With rev-vdW-DF2, we obtain for one zirconium atom incorporated on the aluminum sublattice in the outermost plane of the aluminum-terminated (110) face of Al3Ti a height of Zr above the clean surface's top atoms of 0.30 Å, a displacement of Zr from the lattice site of 0.30 Å, a distance from Zr to the nearest Al of 2.81 Å, a distance from Zr to the nearest Ti of 2.96 Å, a Bader charge of Zr of 0.53 e and a largest displacement of a host atom of 0.10 Å.
Calculations on a single Zr-for-Mo substitution 4.6 Å deep in the Si-terminated (10-11) slab of hexagonal MoSi2 with rev-vdW-DF2 yield a height of Zr above the clean surface's top atoms of -4.51 Å, a displacement of Zr from the lattice site of 0.06 Å, a distance from Zr to the nearest Si of 2.60 Å, a distance from Zr to the nearest Mo of 3.14 Å, a Bader charge of Zr of 1.16 e and a largest displacement of a host atom of 0.11 Å.